Calculated properties

We ran r2SCAN on interstitial C next to interstitial H in diamond cubic Si [Fd-3m] (charge 0, C1 symmetry, local vibrational mode: the 7th highest of 7, mostly of atoms other than the defect's H and C) and found that its fractional contribution to the mode kinetic energy from a Si neighbour 1.83 Å away from the C of the defect is 0.18, its fractional contribution to the mode kinetic energy from a Si neighbour 1.89 Å away from the C of the defect is 0.13, its fractional contribution to the mode kinetic energy from a Si neighbour 1.91 Å away from the C of the defect is 0.12, its fraction of the mode's kinetic energy on a nearby Si atom (largest contribution among 3 such atoms) is 0.11, its fraction of the mode's kinetic energy on a nearby Si atom (2nd largest contribution among 3 such atoms) is 0.08 and its mode kinetic energy fraction on the 3rd-largest contributor of 3 nearby Si atoms is 0.06. When the C–H complex (C_i–H_i) in 4H-SiC (4H polytype, charge 0, Cs symmetry, local vibrational mode: the 4th highest of 7, a bend or wag of H across its bond to C) is calculated with r2SCAN, the fraction of the mode's kinetic energy localized on the defect's H atom is 0.89, the fraction of the mode's kinetic energy localized on the defect's C atom is 0.09 and the vibration angle of the defect's H atom with respect to the c-axis is 90 degrees. When the Ca–H complex (Ca_Ga–H_i) in wurtzite GaN (charge 0, Cs symmetry, local vibrational mode: the highest of 4, mainly a stretch of N-H) is calculated with r2SCAN, the fraction of the mode's kinetic energy localized on the defect's H atom is 0.94, the mode kinetic energy fraction on N at 1.02 Å from the defect's H is 0.06 and the vibration angle of the defect's H atom with respect to the c-axis is 71 degrees. When the Si–N complex (Si_Hf–N_i) in baddeleyite-type HfO2 (charge +1, C1 symmetry, local vibrational mode: the 2nd highest of 4, mainly a stretch of O-Si) is calculated with r2SCAN, the mode kinetic energy fraction on O at 1.62 Å from the defect's Si is 0.49, the fraction of the mode's kinetic energy localized on the defect's Si atom is 0.36, the mode kinetic energy fraction on O at 1.64 Å from the defect's Si is 0.07 and the mode kinetic energy fraction on O at 1.65 Å from the defect's Si is 0.02. When the C–Ga complex (C_Si–Ga_Si) in α-quartz SiO2 (charge -1, C1 symmetry, local vibrational mode: the 5th highest of 5, in a phonon gap) is calculated with r2SCAN (remark: may lie within the host's longitudinal optical band), the fraction of the mode's kinetic energy localized on the defect's C atom is 0.47, the mode kinetic energy fraction on O at 1.42 Å from the defect's C is 0.15, the mode kinetic energy fraction on O at 1.41 Å from the defect's C is 0.08, the fraction of the mode's kinetic energy on a nearby Si atom (larger contribution of 2 such atoms) is 0.07, the mode kinetic energy fraction on O at 1.43 Å from the defect's C is 0.07 and the normalised kinetic energy distribution (KED) weight of the Si atom contributing less to the mode out of 2 nearby is 0.02. We ran r2SCAN on C on Si's site next to Ti on Si's site in beta-Si3N4 [P63/m] (charge -2, C1 symmetry, local vibrational mode: the 2nd highest of 2 found about its light atoms, in a phonon gap) (remark: the ground state's spin is unsure; the defect has a further local mode, which wasn't calculated; further local modes may be missing; may lie within the host's longitudinal optical band) and found that its fraction of the mode's kinetic energy localized on the defect's C atom is 0.34, its mode kinetic energy fraction on N at 1.52 Å from the defect's C is 0.12, its fraction of the mode's kinetic energy on a nearby Si atom (larger contribution of 2 such atoms) is 0.11, its mode kinetic energy fraction on N at 1.41 Å from the defect's C is 0.10, its normalised kinetic energy distribution (KED) weight of the Si atom contributing less to the mode out of 2 nearby is 0.09 and its mode kinetic energy fraction on N at 1.53 Å from the defect's C is 0.03.